{"formula": "Rb2KOCl(100)", "sg": "Cmcm", "case": "4.1 Å thick film", "xc": "DFT-r2SCAN", "electron affinity [eV]": 0.7}
{"formula": "ZnMoF6(11-20)", "sg": "R-3", "case": "5.2 Å thick film", "xc": "DFT-HSE06", "electron affinity [eV]": 4.1}
{"formula": "Al2AsSb(010)", "sg": "Pmc2_1", "case": "7.2 Å thick film", "xc": "DFT-PBEsol", "electron affinity [eV]": 4.1}
{"formula": "Mg2SnSiP4(100)", "sg": "I-4", "case": "14.5 Å thick film", "xc": "DFT-PBEsol", "electron affinity [eV]": 3.9}